Calculated properties

## Mn-Pt-Co compound MnPtCo2 (P4/mmm)
RPA@PBEsol results
remark: doubtful: it includes the strain energy of another functional's geometry
formation energy per atom: -0.05 eV atom⁻¹

## strontium zirconium palladium antimonide Sr2ZrPd3Sb4 (P-4m2)
DFT (PBEsol) results
formation energy per atom: -0.80 eV atom⁻¹